## decomposition of surface-bound CH₃CH₂I to surface-bound CH₃CHI and H on Ru(0001) with 4.9 coadsorbed I atoms per nm², in-plane cell area 1.02 nm²
r2SCAN+rVV10//rev-vdW-DF2 results
remark: the same calculation in rev-vdW-DF2 missed its lab check on clean surfaces' barriers; any barrier to entering the layer is left out
apparent activation barrier, referenced to the gas-phase reactant: 0.14 eV

## scission of surface-bound Mo(PF₃)₆ into surface-bound Mo(PF₃)₅ and PF₃ on Mo(110) predosed with I to 3.4 atoms/nm², in-plane cell area 1.75 nm²
r2SCAN+rVV10//rev-vdW-DF2 results
remark: the same calculation in rev-vdW-DF2 missed its lab check on clean surfaces' barriers; the barrier may be too high, as the path starts above the reactants' lowest state; only an estimate, as no saddle converged
apparent activation barrier, referenced to the gas-phase reactant: 1.14 eV

## reaction Ir(CH2CHCHCH2)(Cp)* → Ir(cyclo[CCHCHCHCH])(CH2CHCHCH2)* + H* on Ir(111) precovered with 5.6 NH per nm², in-plane cell area 1.61 nm²
r2SCAN+rVV10//rev-vdW-DF2 results
remark: the same calculation in rev-vdW-DF2 missed its lab check on clean surfaces' barriers; the layer has a lower arrangement that the search missed; counts from the reactant's rearranged layer; the top may be too high, as its layer is in a higher form than the reactant's; the search may have missed a lower arrangement of the layer; any barrier to entering the layer is left out
apparent activation barrier, referenced to the gas-phase reactant: -0.57 eV

## reaction Rh(C2H4)2(acac)* → Rh(CH3C(O)CHC(CH2)O)(C2H4)2* + H* on Rh(211) precovered with 7.9 O per nm², 1.78 nm² cell, acac: acetylacetonate
r2SCAN+rVV10//rev-vdW-DF2 results
remark: the same calculation in rev-vdW-DF2 missed its lab check on clean surfaces' barriers; the surface itself rearranges; any barrier to entering the layer is left out; the slab's lower magnetic state isn't used
apparent activation barrier, referenced to the gas-phase reactant: -0.58 eV

## SiCl₂* scission to SiCl* + Cl* on Si-terminated Mo₃Si (110) precovered by 4.4 Cl nm⁻², in-plane cell area 1.35 nm²
r2SCAN+rVV10//rev-vdW-DF2 results
remark: the same calculation in rev-vdW-DF2 missed its lab check on clean surfaces' barriers; any barrier to entering the layer is left out
apparent activation barrier, referenced to the gas-phase reactant: -2.36 eV

## elementary step SiH₃N(C(CH₃)(NCH(CH₃)₂))(CH(CH₃)₂)* → SiH₂N(C(CH₃)(NCH(CH₃)₂))(CH(CH₃)₂)* + H* over Cu(111)
RPBE//rev-vdW-DF2 results
apparent activation barrier, referenced to the gas-phase reactant: 1.37 eV

## the reaction NiCp(NO)* → Ni(cyclo[CCHCHCHCH])(NO)* + H* on Si-terminated NiSi2(111) precovered with 7.8 H per nm², 1.15 nm² cell
optB88-vdW//rev-vdW-DF2 results
remark: the same calculation in rev-vdW-DF2 missed its lab check on clean surfaces' barriers; the surface itself rearranges; the layer rearranges into a higher form than its reference, and a lower one may exist
apparent activation barrier, referenced to the gas-phase reactant: 0.97 eV

## the reaction Si2Cl6* → SiCl2SiCl3* + Cl* on Si-terminated CoSi2(111) precovered with 5.4 CH2CHCH2 per nm², 1.12 nm² cell
r2SCAN+rVV10//rev-vdW-DF2 results
remark: the same calculation in rev-vdW-DF2 missed its lab check on clean surfaces' barriers; the barrier may be too high, as the path starts above the reactants' lowest state; the surface itself rearranges; the layer rearranges into a higher form than its reference, and a lower one may exist; the barrier may be too low, as DFT didn't follow the whole path
apparent activation barrier, referenced to the gas-phase reactant: 0.99 eV

## the reaction AlI3* → AlI2* + I* on Al/Ir-terminated IrAl(110) precovered with 9.8 F per nm², 1.02 nm² cell
rev-vdW-DF2 results
remark: this method missed its lab check on clean surfaces' barriers; the layer has a lower arrangement that the search missed; the barrier may be too high, as the path starts above the reactants' lowest state; the saddle has no imaginary mode on a rigid slab; the surface itself rearranges; the layer rearranges into a higher form than its reference, and a lower one may exist; the search may have missed a lower arrangement of the layer; may include a further rebuilding of the surface
apparent activation barrier, referenced to the gas-phase reactant: -3.02 eV

## decomposition of WOCl₄* to WCl₄* + O* over silicon-terminated tetragonal WSi₂(112) with preadsorbed iodine (5.6 atoms/nm²), in-plane cell area 1.24 nm²
r2SCAN+rVV10//rev-vdW-DF2 results
remark: the same calculation in rev-vdW-DF2 missed its lab check on clean surfaces' barriers; the layer has a lower arrangement that the search missed; the barrier may be too high, as the path starts above the reactants' lowest state; the surface itself rearranges; the layer rearranges into a higher form than its reference, and a lower one may exist; may include a further rebuilding of the surface
apparent activation barrier, referenced to the gas-phase reactant: 0.40 eV

## reaction Ni(tmeda)Cl2* → NiCl2* + tmeda* on Al/Ni-terminated NiAl(110) precovered with 3.0 CH3CH(CH2)CH3 per nm², 1.64 nm² cell, tmeda: tetramethylethylenediamine
RPBE//rev-vdW-DF2 results
remark: the path may rise further; any barrier to entering the layer is left out; only an estimate, as no saddle converged; may be bound too weakly, as this method favours another spin
apparent activation barrier, referenced to the gas-phase reactant: 2.07 eV

## the reaction Al(CH3CH(CH2)CH3)2(Cp)* → Al(CH3CH(CH2)CH3)2* + (Cp)* on Al/Cu-terminated η2-CuAl(001) (axes b < c < a)
optB88-vdW//rev-vdW-DF2 results
remark: the same calculation in rev-vdW-DF2 missed its lab check
apparent activation barrier, referenced to the gas-phase reactant: -1.64 eV

## the reaction SiH3N(CH3)2* → N(CH3)2* + SiH3* on Co/Si-terminated CoSi(100) precovered with 1.3 iPr-amd per nm², 1.56 nm² cell, iPr-amd: N,N'-diisopropylacetamidinate
optB88-vdW//rev-vdW-DF2 results
remark: the same calculation in rev-vdW-DF2 missed its lab check on clean surfaces' barriers; the program warned about an electronic state; only an estimate, as no saddle converged
apparent activation barrier, referenced to the gas-phase reactant: 0.00 eV

## reaction NiCp2* → Ni(cyclo[CCHCHCHCH])(Cp)* + H* on Ni/Si-terminated NiSi(111) precovered with 3.9 I per nm², in-plane cell area 1.54 nm²
optB88-vdW//rev-vdW-DF2 results
remark: the same calculation in rev-vdW-DF2 missed its lab check on clean surfaces' barriers; any barrier to entering the layer is left out
apparent activation barrier, referenced to the gas-phase reactant: -0.53 eV

## reaction Ru(dmbd)(CO)3* → Ru(CO)3* + dmbd* on Al-terminated RuAl(100) precovered with 1.9 CH3CH(CH2)CH3 per nm², 1.61 nm² cell, dmbd: 2,3-dimethylbutadiene
RPBE//rev-vdW-DF2 results
remark: any barrier to entering the layer is left out; DFT didn't follow the whole path
apparent activation barrier, referenced to the gas-phase reactant: 0.69 eV

## reaction AlH3(N(CH3)3)* → AlH3* + N(CH3)3* on Al-terminated Al3Ti(110) precovered with 15.0 F per nm², in-plane cell area 1.4 nm²
r2SCAN+rVV10//rev-vdW-DF2 results
remark: the same calculation in rev-vdW-DF2 missed its lab check on clean surfaces' barriers; the surface itself rearranges; counts from the reactant's rearranged layer; may include a further rebuilding of the surface
apparent activation barrier, referenced to the gas-phase reactant: 0.74 eV